[DFT-r2SCAN] RbGeF3 [R3m]: crystallographic density Dx = 3.03 g/cc, E_coh = 4.04 eV per atom